Calculated properties

[PET-OMAD-S (machine-learned potential)] As2In3N (I-4m2): bulk elastic modulus = 71 GPa